First-principles data

| Formula | Space group | System | Theory | Remark | Result |
|---|---|---|---|---|---|
| 1T-zirconium(IV) sulfide | - | Ni on the Zr site (Ni_Zr) | r²SCAN+rVV10 with HSE06 band edges | further charges may be stable | zero phonon line (electron capture at charge 0) 0.89 eV; relaxation energy (electron capture at charge 0) 0.52 eV; mean phonon energy (electron capture at charge 0) 29 meV; lower bound on the Huang Rhys factor (electron capture at charge 0) 17.5; classical barrier to nonradiative capture (electron capture at charge 0) 0.07 eV |
| Ba4Ga2O7 | #14 | missing O atom (v_O), at (0.01, 0.66, 0.18) on a 4e lattice site | r²SCAN with HSE06 band edges | further charges may be stable | zero phonon line (hole capture at charge 0) 2.79 eV; relaxation energy (hole capture at charge 0) 1.20 eV; mean phonon energy (hole capture at charge 0) 43 meV; lower bound on the Huang Rhys factor (hole capture at charge 0) 27.6; classical barrier to nonradiative capture (hole capture at charge 0) 0.53 eV; emission peak if radiative (hole capture at charge 0) 1.59 eV |
| TaVO5 | #14 | N on the O site (N_O), at (0.2, 0.25, 0.37) on a 4e lattice site | r²SCAN with HSE06 band edges | - | zero phonon line (electron capture at charge 0) 1.92 eV; relaxation energy (electron capture at charge 0) 1.10 eV; mean phonon energy (electron capture at charge 0) 71 meV; lower bound on the Huang Rhys factor (electron capture at charge 0) 15.5; classical barrier to nonradiative capture (electron capture at charge 0) 0.15 eV; emission peak if radiative (electron capture at charge 0) 0.82 eV |
| ordered Ga0.25Al0.75N | #6 | N-on-Al antisite (N_Al), 1b (1.0, 0.5, 0.5) | r²SCAN with HSE06 band edges | - | zero phonon line (electron capture at charge +1) 2.70 eV; relaxation energy (electron capture at charge +1) 0.90 eV; mean phonon energy (electron capture at charge +1) 59 meV; lower bound on the Huang Rhys factor (electron capture at charge +1) 15.4; classical barrier to nonradiative capture (electron capture at charge +1) 0.89 eV; emission peak if radiative (electron capture at charge +1) 1.79 eV |